Computed values

step Rh(C8H12)* → Rh* + C8H12* on Rh(100), cod: 1,5-cyclooctadiene by harmonic transition-state theory on rev-vdW-DF2 (remark: this method missed its lab check on barriers; the path may rise further; only an estimate, as no saddle converged) → log10 of the forward rate constant in s⁻¹ (200 °C) -2.7, log10 of the forward rate constant in s⁻¹ (300 °C) 0.0, log10 of the forward rate constant in s⁻¹ (400 °C) 1.9, log10 of the backward rate constant in s⁻¹ (300 °C, per site at unit coverages) 2.9
CH₂NH* → CH₂N* + H* on Co/Si-terminated CoSi₂(110) by harmonic transition-state theory on r²SCAN+rVV10//rev-vdW-DF2 (remark: the same calculation in rev-vdW-DF2 missed its lab check on barriers) → log10 of the forward rate constant in s⁻¹ (200 °C) 1.1, log10 of the forward rate constant in s⁻¹ (300 °C) 3.2, log10 of the forward rate constant in s⁻¹ (400 °C) 4.6, log10 of the backward rate constant in s⁻¹ (300 °C, per site at unit coverages) 4.8, log10 of the reaction probability per collision from the gas (300 °C) 0.0
reaction MoCp2Cl2* + BH2* → MoCp2Cl* + BH2Cl* on Mo(110) by harmonic transition-state theory on RPBE//rev-vdW-DF2 (remark: further bonds break past the saddle) → log10 of the forward rate constant in s⁻¹ (200 °C, per site at unit coverages) 1.2, log10 of the forward rate constant in s⁻¹ (300 °C, per site at unit coverages) 3.1, log10 of the forward rate constant in s⁻¹ (400 °C, per site at unit coverages) 4.5
reaction Ru(C2H5)Cp(CO)2* → RuCp(CO)2* + C2H5* on Ru(0001) precovered with 10.1 O per nm², lateral cell area: 1.59 nm² by harmonic transition-state theory on optB88-vdW//rev-vdW-DF2 (remark: the same calculation in rev-vdW-DF2 missed its lab check on clean surfaces' barriers; may be too fast, as any rise to the separated fragments isn't counted) → log10 of the forward rate constant in s⁻¹ (200 °C) 6.9